Crystal  System  Functional  Result
third transition state in the aqueous cleavage of the Si-N bond of Si(NH2)2-NH in the ring Si(NH2)2NH(SiH2NH)3 (a cluster model of silicon nitride) by water (helped by H3PO4)  3 further explicit waters, etchant at 1 mol/L, associative path; at this point: Si-O forms  ωB97M-V/SMD//B3LYP-D4  Wiberg bond order between the central Si and the leaving N 0.73; q_IAO(central Si) 1.72 e; IAO partial charge of the leaving nitrogen atom -1.17 e; Si-O Wiberg bond order (forming bond) 0.12
the second transition state in the aqueous cleavage of the Si-N bond of SiF3-N(SiH3)2 (a cluster model of silicon nitride) by H3PO4  no further explicit waters, etchant at 1 mol/L, associative path; at this point: H transfer  ωB97M-V/SMD//B3LYP-D4  Wiberg bond order between the central Si and the leaving N 0.63; q_IAO(central Si) 1.99 e; IAO partial charge of the leaving nitrogen atom -1.25 e